NdZnSbO (P4/nmm, #129) by r2SCAN → shear modulus of elasticity 29 GPa, elastic modulus 76 GPa